Simulation summary

| crystal | symmetry | theory | result |
|---|---|---|---|
| Cd4TeS3 | Pmn21 | r2SCAN+rVV10 | total magnetic moment per atom 0.00 μB/atom |
| Cr4 Mn1 S8 Zn1 | F4̄3m, no. 216 | DFT-r2SCAN | largest site-resolved magnetic moment 4.07 μB; μ_0M_s 0.32 T; E(lowest non-FM order) − E(FM) -2.8 meV per magnetic atom |